compound, symmetry, theory, real part of the dielectric function at 633 nm, imaginary permittivity ε″ at 633 nm
rhombohedral ScAu₂Zn₂Ga₂, "R3̄m, No. 166", r²SCAN, -4.8, 18
AuZrTe2, Amm2, r2SCAN+rVV10, 3.2, 13
Pt9Sn2Ge, P4/mmm, r²SCAN, 25, 38
Pd4SnSb3, Imm2, r²SCAN, -14, 17
La2InBi5, Cmmm, r2SCAN+rVV10, -10, 23
tetragonal MnAu₆Al, "I4/mmm, No. 139", r²SCAN, -10, 12
Pt5GaSi, P4/mmm, r²SCAN, -3.0, 29
orthorhombic Rh₈SnSb₂, "Immm, No. 71", r²SCAN, -12, 33
monoclinic Sn₄AsTe₂Se, "P2/m, No. 10", r2SCAN+rVV10, -18, 51
MoCr4Ga, F-43m, r²SCAN, 2.6, 32
TiV2C3, C2/m, r²SCAN, 11, 17
trigonal CaLaNi₂P₂, "P3̄m1, No. 164", r²SCAN, 4.9, 15
hexagonal TiCu₂Zn₃, "P6₃/mmc, No. 194", r²SCAN, -2.7, 14
cubic CoMnTe, "F4̄3m, No. 216", r²SCAN, 11, 12
tetragonal Y₄CoAg₃, "P4/mmm, No. 123", r²SCAN, -1.3, 8.1
tetragonal Y₅PtSe₄, "I4/mmm, No. 139", r²SCAN, -1.2, 4.6